Fe$_3$U$_2$Si (No. 194)
functional: DFT-LDA
remark: doubtful: it includes the strain energy of another functional's geometry
ΔH$_f$: -0.49 eV/atom

InZnCsCl$_6$ (No. 149)
functional: hybrid DFT (HSE06)
remark: doubtful: it includes the strain energy of another functional's geometry
ΔH$_f$: -1.45 eV/atom

La3FeO6 (Cmc21)
functional: PBE+U
ΔH$_f$: -3.37 eV/atom

In$_4$CuAg$_2$ (No. 12)
functional: r²SCAN-L
remark: doubtful: it includes the strain energy of another functional's geometry
ΔH$_f$: -0.01 eV/atom